Within r2SCAN+rVV10, L11 AgSbTe2 (remark: doubtful: it includes the strain energy of another functional's geometry) is found to have a formation energy of -0.1 eV per atom. Measurements on AgSbTe2 (Fm-3m) find a formation enthalpy of -44.5 kJ/mol, or -0.115 eV/atom (298 K, EMF).